DFT (r2SCAN) run on FeCoAs(11-21) surface (P-62m), top layer 2 As, then 2 Fe and, on the other side, top layer CoAs, then Fe finished: γ_avg = 1.10 J m⁻², mean tensile surface stress τ (in-plane average) = 2.5 N/m
r2SCAN+rVV10 with HSE06 band edges run on ordered Sb2Se0.75S2.25 (P-1), Se_i (remark: further charges may be stable) finished: no-phonon line energy for electron trapping by the defect in charge state +2 = 0.91 eV, reorganisation energy λ for electron capture by a centre of charge +2 = 0.82 eV, mean phonon energy Eph for capture of an electron by the +2 charge state = 14 meV, Huang–Rhys factor S (lower bound, electron capture, q = +2) = 59.1, configuration-coordinate crossing-point barrier for electron capture by the +2 charge state = 0.00 eV
DFT (r2SCAN) run on Ca3IrO6(01-12) surface (R-3), top layer CaO2, then Ca finished: on-site magnetic moment μ of the outermost Ir atoms = 1.10 μB
r2SCAN with HSE06 band edges run on Ca2CuZn2P3 (P63/mmc), V_Zn, in the growth that favours it most (remark: further charges may be stable) finished: ΔHf (EF = E_VBM + Eg/2) = 0.02 eV
DFT (r2SCAN) run on Tl2AlF5(010) surface (Cmcm), top layer a half-occupied layer of Tl, then F finished: change in distance of the outermost Tl atoms from the slab midplane on relaxation = -0.29 angstrom
r2SCAN+rVV10 with HSE06 band edges run on scandium oxide chloride (ScOCl) (Pmmn), S_Cl finished: unpaired electron count at charge +3 = 0.00, unpaired electron count at charge +1 = 0.00, unpaired electron count at charge 0 = 1, unpaired electron count at charge -1 = 0.00
DFT (r2SCAN) run on BaRuZn2Ga(001) surface (P4/mmm), top layer a half-occupied layer of BaGa, then RuZn2 finished: average surface stress (fxx + fyy)/2 (positive in tension) = 1.2 N/m
r2SCAN with HSE06 band edges run on K3(SeO4)F (I4/mcm), Cl_O, in the growth that favours it most finished: energy of formation for net charge +1 with the electron chemical potential at the VBM = -0.19 eV, energy of formation for net charge 0 with the electron chemical potential at the VBM = 2.58 eV, energy of formation for net charge -1 with the electron chemical potential at the VBM = 5.99 eV
DFT (r2SCAN) run on Co12P7 (P-6) finished: nearest-neighbour Co–P distance = 2.13 angstrom
r2SCAN+rVV10 with HSE06 band edges run on scandium(III) iodide (ScI3) (R-3), Al_Sc, in the growth that favours it most finished: energy of formation for net charge +1 with the electron chemical potential at the VBM = 0.30 eV, energy of formation for net charge 0 with the electron chemical potential at the VBM = 0.47 eV, energy of formation for net charge -1 with the electron chemical potential at the VBM = 3.14 eV, energy of formation for net charge -2 with the electron chemical potential at the VBM = 7.05 eV
DFT (r2SCAN) run on β-TiCu3(010) surface, top layer a half-occupied layer of Cu, then TiCu finished: change in distance of the outermost Cu atoms from the slab midplane on relaxation = -0.18 angstrom
DFT (r2SCAN) run on Sc3SnB (Pm-3m), neutral V_Sc, Sc-rich finished: formation energy without structural relaxation = 4.41 eV, net moment change = 0.0 μB
r2SCAN with HSE06 band edges run on Li4WO5 (P-1), W_i finished: unpaired electron count at charge +6 = 0.00, unpaired electron count at charge +5 = 1, unpaired electron count at charge +4 = 0.00, unpaired electron count at charge +3 = 1
RPA+ on r2SCAN's orbitals run on anatase titanium(IV) oxide, interstitial F diffusion, charge state +1 (remark: At the highest saddle the closed shell isn't the lowest electronic state; this method missed its lab check) finished: E_mig (within the (0 0 1) plane) = 2.60 eV
DFT (r2SCAN) run on antiperovskite Sc3AlC(111) surface (Pm-3m), top layer C, then Sc3Al finished: work function = 4.69 eV
r2SCAN+rVV10 with HSE06 band edges run on Cu2HgGeTe2Se2 (C2), Sb_Ge, in the growth that favours it most finished: ΔHf (EF = E_VBM + Eg/2) = 0.85 eV